Simulation summary

Sc₆Ir₃NiPd₂ [Cmmm, no. 65]; GGA-PBEsol; formation energy -0.88 eV/atom
Nb₂Ru₆B [Fm3̄m, no. 225]; SevenNet-0 (machine-learned potential); formation energy -0.24 eV/atom
ZrVC [Cmmm, no. 65]; r2SCAN+SOC (remark: doubtful: it includes the strain energy of another functional's geometry); formation energy -0.61 eV/atom
ReFe₄ [I4/mmm, no. 139]; PET-OMat-S (machine-learned potential); formation energy 0.02 eV/atom
NbV2 [Fd-3m]; SevenNet-0 (machine-learned potential); formation energy -0.06 eV/atom
Zn₂SbBr [I4̄2d, no. 122]; r²SCAN; formation energy -0.41 eV/atom
Mg2SiGePSb3 [P1]; r²SCAN; formation energy -0.19 eV/atom
tetragonal bismuth oxide iodide [P4/nmm, no. 129]; r2SCAN+D3(BJ); formation energy -1.22 eV/atom